First-principles data

| Crystal | Symmetry | Method | Remark | Result |
|---|---|---|---|---|
| BaGa2Se2S2 | Cccm | r2SCAN+rVV10 | - | elongation of the equilibrium crystal shape 1.7; flatness of the Wulff polyhedron 1.075; area fraction of the dominant facet family in the Wulff shape 49 %; mean surface energy of the equilibrium morphology 0.46 J/m^2; energy of formation for a particle 5 nanometres in size -1.225 eV/atom; equilibrium morphology sphericity 0.88 |
| In4AsP3 (331) | P-43m | r2SCAN | may be polar | E_surf 0.8 J/m^2 |
| ThSbSe | P4/nmm | r2SCAN+rVV10 | - | net spin moment 0.0 Bohr magnetons per atom |
| CuTaO3 | R-3 | r2SCAN+U | - | mean surface energy of the equilibrium morphology 0.47 J/m^2; area fraction of the dominant facet family in the Wulff shape 53 %; flatness of the Wulff polyhedron 3.396; elongation of the equilibrium crystal shape 1; equilibrium morphology sphericity 0.74; energy of formation for a particle 5 nanometres in size -2.251 eV/atom |